Simulation summary

r2SCAN+SOC predicts that Nb2Ru3Al (space group P4/mmm) has an average volume per atom of 15 A^3/atom.